DFT results

Crystal & System & Functional & Remark & Result \\
\hline
ZrSiO$_4$ (amorphous) & reaction Zr-O + NH3 → Zr-NH2 + H-O of one molecule with one Zr-O bond, one scissile bond of 1.98 Å selected for a low-lying transition state, with 6 O around the target Zr and 2 Zr around the leaving O, whose other bond is at 103° to it & rev-vdW-DF2 on r²SCAN+rVV10 geometries & barely checked against measurements; a learned potential made the glass; other bonds change too; probably about 0.2 eV too low, to judge by coupled cluster on molecules; the search is unsure in glasses with a metal; the attacked bond doesn't fully break & transition-state energy relative to the gas-phase molecule and pristine glass 0.21 eV; barrier to reaction from the molecule's energetically most favourable state beside the bond 1.27 eV \\
LaAlO$_3$ (amorphous) & reaction Al-O + NH3 → Al-NH2 + H-O of one molecule with one Al-O bond, one representative 1.81 Å bond forming angles of 94°, 97° and 158° at O, with 4 O ligands on the attacked Al and 2 Al and 2 La on the leaving O & rev-vdW-DF2 on r²SCAN+rVV10 geometries & barely checked against measurements; a learned potential made the glass; other bonds change too; probably about 0.2 eV too low, to judge by coupled cluster on molecules; the search is unsure in glasses with a metal; the attacked bond doesn't fully break & transition-state energy relative to the gas-phase molecule and pristine glass 2.27 eV \\
amorphous silicon oxycarbide with 9% C and no H (modelled as Si42C10O64) & reaction Si-C + H2S → Si-SH + H-C of one molecule with one Si-C bond, at one 1.88 Å bond picked as typical, with the attacked Si bonded to 2 O and 2 C, and the leaving C to 4 Si at angles of 87°, 109° and 139° to the bond & r²SCAN+rVV10 & barely checked against measurements; the glass is a bond-switching model; probably about 0.2 eV too low, to judge by coupled cluster on molecules & transition-state energy relative to the gas-phase molecule and pristine glass 1.84 eV; barrier to reaction from the molecule's energetically most favourable state beside the bond 2.30 eV \\
InGaZnO$_4$ (amorphous) & reaction Zn-O + H2 → Zn-H + H-O of one molecule with one Zn-O bond, at one 1.99 Å bond picked for a low product, with the attacked Zn bonded to 4 O, and the leaving O to 1 Ga, 1 Zn and 1 In at angles of 100° and 116° to the bond & PBE0-D3(BJ) on r²SCAN+rVV10 geometries & barely checked against measurements; a learned potential made the glass; other bonds change too; probably about 0.2 eV too low, to judge by coupled cluster on molecules; the search is unsure in glasses with a metal; reducing the cations instead may be far more favourable; includes a lasting rearrangement of the glass & transition-state energy relative to the gas-phase molecule and pristine glass 1.26 eV \\
(111) surface of germanium with one H atop every top-layer Ge atom & etch step (*Ge)GeCl3 + Cl(g) → *Ge• + GeCl4(g) (Cl• breaking the last Ge-Ge back bond), simulation cell with a 1.25 nm² cross-section parallel to the surface & rev-vdW-DF2//r²SCAN+rVV10 & r2SCAN+rVV10 missed its lab check on barriers; a barrierless path may exist; any barrier to the etchant's arrival is left out; its electronic state is in doubt; semilocal DFT tends to lower or remove radicals' barriers; the saddle covers only a later part of the step; without the halogen atom's spin-orbit coupling & TS energy relative to separated reactants -1.48 eV \\
hydrogenated amorphous silicon-carbon alloy (a-SiC:H) with 42 at.% H (model composition Si$_{40}$C$_{44}$H$_{60}$) & reaction Si-CH3 + H2S → Si-SH + CH4 of one molecule with one Si-CH3 bond, average of 3 typical bonds & r²SCAN+rVV10 & barely checked against measurements; the glass is a bond-switching model; probably about 0.2 eV too low, to judge by coupled cluster on molecules & transition-state energy relative to the gas-phase molecule and pristine glass 2.40 eV; barrier to reaction from the molecule's energetically most favourable state beside the bond 1.97 eV \\
porous methylated silica glass (SiCOH) containing two CH3 groups per three Si (modeled by Si$_{27}$C$_{18}$O$_{45}$H$_{54}$) & reaction Si-O + CH3OH → Si-OCH3 + H-O of one molecule with one Si-O bond, one bond chosen as representative, 1.62 Å long, coordination 3 O + 1 C at the attacked Si and 2 Si at the leaving O, angle at that O 139° & PBE0-D3(BJ) on r²SCAN+rVV10 geometries & barely checked against measurements; the glass is a bond-switching model; probably about 0.2 eV too low, to judge by coupled cluster on molecules & transition-state energy relative to the gas-phase molecule and pristine glass 1.56 eV; barrier to reaction from the molecule's energetically most favourable state beside the bond 1.97 eV \\
amorphous As2Se3 & reaction As-Se + HF → As-F + H-Se of one molecule with one As-Se bond, at one 2.43 Å bond picked for a low product, with the attacked As bonded to 3 Se, and the leaving Se to 2 As at an angle of 88° to the bond & PBE0-D3(BJ) on r²SCAN+rVV10 geometries & barely checked against measurements; a learned potential made the glass; other bonds change too; probably about 0.2 eV too low, to judge by coupled cluster on molecules; the highest of 3 saddles & transition-state energy relative to the gas-phase molecule and pristine glass 1.25 eV; barrier to reaction from the molecule's energetically most favourable state beside the bond 1.61 eV \\
amorphous Y2O3 & reaction Y-O + NH3 → Y-NH2 + H-O of one molecule with one Y-O bond, at one 2.21 Å bond picked as typical, with the attacked Y bonded to 6 O, and the leaving O to 4 Y at angles of 94°, 106° and 132° to the bond & rev-vdW-DF2 on r²SCAN+rVV10 geometries & barely checked against measurements; a learned potential made the glass; other bonds change too; probably about 0.2 eV too low, to judge by coupled cluster on molecules; the search is unsure in glasses with a metal; the highest of 2 saddles; the attacked bond doesn't fully break; includes a lasting rearrangement of the glass & transition-state energy relative to the gas-phase molecule and pristine glass 2.05 eV \\
GeO$_2$ (amorphous) & reaction Ge-O + NH3 → Ge-NH2 + H-O of one molecule with one Ge-O bond, one representative site, d(Ge–O) = 1.77 Å, ∠Ge–O–Ge = 113°, attacked Ge bound to 4 O, leaving O to 2 Ge & r²SCAN on r²SCAN+rVV10 geometries & barely checked against measurements; a learned potential made the glass; other bonds change too; probably about 0.2 eV too low, to judge by coupled cluster on molecules; the attacked bond doesn't fully break & transition-state energy relative to the gas-phase molecule and pristine glass 1.18 eV \\
Si$_2$N$_2$O (amorphous) & reaction Si-N + CH3OH → Si-OCH3 + H-N of one molecule with one Si-N bond, one 1.72 Å Si-N bond singled out for a low TS, attacked Si center bearing 1 O and 3 N, outgoing N attached to 3 Si with its other bonds 87° and 122° from the one that breaks & rev-vdW-DF2 on r²SCAN+rVV10 geometries & barely checked against measurements; a learned potential made the glass; probably about 0.2 eV too low, to judge by coupled cluster on molecules; the attacked bond doesn't fully break & transition-state energy relative to the gas-phase molecule and pristine glass 0.96 eV; barrier to reaction from the molecule's energetically most favourable state beside the bond 0.99 eV \\